compound	space group	theory	remark	ΔH_mix relative to AcLaTl2Se4 (P2/m) and AcLaTl2S4 (P2/m) [meV/atom]
Tl2LaAcSe2S2	P2/m, No. 10	optB86b-vdW	doubtful: it includes the strain energy of another functional's geometry	4.342